First-principles data

When a (100) film of HfO2 (about 10 Å thick) is calculated with HSE06@PBE, the IP is 8.26 eV.

When the (100) surface of MnP-type NiSi (Pnma) (5.1 Å film) is calculated with DFT-PBEsol, the nearest-neighbor distance averaged over all atoms is 2.259 Å, the slab thickness d between the centres of the outermost atoms is 4.143 Å and the shortest nearest-neighbor distance is 2.244 Å.

When a nanosheet of InGaSSe is calculated with PBEsol+D3, the IP is 5.93 eV.

When the (11-20) surface of CuPt-ordered Ga2PAs (R3m) (5.9 Å film) is calculated with PBE+D3(BJ), the IP is 5.15 eV.